DFT results

* cubic Ca2NH [Fd-3m, No. 227]: LDA (remark: doubtful: it includes the strain energy of another functional's geometry) heat of formation -0.99 eV atom⁻¹